Calculated properties

orthorhombic ordered In0.2Ga0.8P0.8As0.2 in Imm2, magnesium replacing gallium (Mg_Ga) (site 3 of 4), 1 out of 12 by DFT-r2SCAN → ΔE_sub 0.59 eV
monoclinic GaNi4Ta(010) in C2/m, film 11.7 angstroms in thickness by DFT-HSE06 → calculated band gap 0.00 eV
monoclinic Ge4SeSn2Te5 in Cm by DFT-PBEsol (remark: doubtful: the gap is so narrow that the bands may be inverted) → hole effective mass (harmonic mean over directions) 0.059 m_e
monoclinic ordered Sc0.75Ga0.25N(010) in C2/m, film 6.2 angstroms in thickness by DFT-HSE06 → calculated band gap 2.55 eV
tetragonal Au2BiMg(110) in P4/mmm, film 12.1 angstroms in thickness by DFT-HSE06 (remark: doubtful) → average DOS within approximately ±0.2 eV of the Fermi level 0.257 states/eV per atom
tetragonal Ag8Sn in I4/mmm, copper replacing silver (Cu_Ag) (next to 10 Ag and 2 Sn), 1 out of 24 by r2SCAN+SOC → average DOS within approximately ±0.4 eV of the Fermi level 0.264 states/eV per atom
V3C2Si in P63/mmc, Al substituting for Si, 1 in 8 by HSEsol → average DOS within approximately ±0.4 eV of the Fermi level 0.466 states/eV per atom
L12 FePd3 by vdW-DF-cx → magnetic moment 1.07 Bohr magnetons per atom; vs measured: saturation moment per atom = 1 μB (Cu3Au type, approximate value)
AuMg3Pd2Sc3, slab model of the (10-10) surface, thickness: approx. 12 Å, indexing: ordered cell by GAM → workfunction 3.38 eV
InGa2N2As in Imm2, neutral As vacancy, 30-atom cell, from the pure elements by r2SCAN+SOC (remark: doubtful: it includes the strain energy of another functional's geometry) → formation energy E_f -1.14 eV
rhombohedral CSY2 in R-3m, neutral carbon-on-sulfur antisite (C_S), 28-atom supercell, referenced to the pure elements by r2SCAN+D3(BJ)-ATM+SOC → formation energy E_f 6.79 eV
monoclinic AsS2 in P21, zinc replacing arsenic (Zn_As) (site 3 of 4), 1 out of 8 by r2SCAN+D3(BJ) → lattice parameter along the a axis 7.097 Å, lattice parameter b 10.16 Å, c-axis length 7.870 Å, average distance from the dopant site to its 3 nearest neighbors 2.330 Å, relative change in volume per atom 0.535 %
trigonal AuCuInSn3 in P3m1, gallium replacing tin (Ga_Sn) (site 4 of 6), 1 out of 18 by DFT (LDA) (remark: doubtful: it includes the strain energy of another functional's geometry) → ΔE_sub -0.03 eV
monoclinic Sr2SiO4 (distrontium silicate) in P21/m by SCAN+rVV10 → electron effective mass m* 0.46 m_e
cubic AgMg2Ni(110) in Fm-3m, film 4.5 angstroms in thickness by HLE17 → workfunction 3.92 eV
trigonal C2Ge2Sc3Zr in P3m1, titanium replacing scandium (Ti_Sc) (site 1 of 3), 1 out of 12 by r2SCAN+SOC (remark: doubtful: it includes the strain energy of another functional's geometry) → ΔE_sub -0.31 eV